Simulation summary

La3Ir7Pd2 (space group C2/m), Pt substituting for Ir (6-fold site), 1 in 21 / DFT-PBEsol / ΔE_sub -0.75 eV
Ba2FeWO6 (space group Fm-3m), Au substituting for Fe, 1 in 4 / WC (remark: doubtful: it includes the strain energy of another functional's geometry) / ΔE_sub 4.56 eV
SrLaGa₂ (space group P1̄), substitutional indium impurity at the gallium site (In_{Ga}) (8-fold site), 1 of 16 replaced / DFT-r2SCAN / ΔE_sub 0.09 eV
MgPd₂Cu (space group P4/mmm), substitutional platinum impurity at the palladium site (Pt_{Pd}), 1 of 16 replaced / DFT-r2SCAN / ΔE_sub -0.21 eV